First-principles data

| Crystal | System | Method | Remark | Kinetic energy of the departing fragment along the normal (at 14.8 fs) [eV] | Kinetic energy of the departing fragment along the normal (at 29.8 fs) [eV] | Kinetic energy of the departing fragment along the normal (at 47.8 fs) [eV] | Kinetic energy of the departing fragment along the normal (at 68.8 fs) [eV] | Kinetic energy of the departing fragment along the normal (at 94.3 fs) [eV] | Kinetic energy of the departing fragment along the normal (at 130.3 fs) [eV] |
|---|---|---|---|---|---|---|---|---|---|
| hydroxylated monoclinic HfO2(-111), with 2.3 terminal OH and 2.3 bridging OH per nm², then modified (added HCl: 0.8 per nm²) | recoil ejection of HfCl from the surface, kick along the outward normal to the group HfCl as a whole, which has 6 Hf-O bonds to the surface and whose Hf lies 2.41 Å below the highest atom, 1.31 nm² cell at 0 K, one trajectory after a recoil of 14.87 eV, the departing fragment being the kicked atoms with any ligands that hung on them, less any that have broken away | r2SCAN molecular dynamics | may be off, as the trajectory didn't conserve energy well | 13.15 | 10.35 | 7.50 | 5.04 | 2.93 | 1.71 |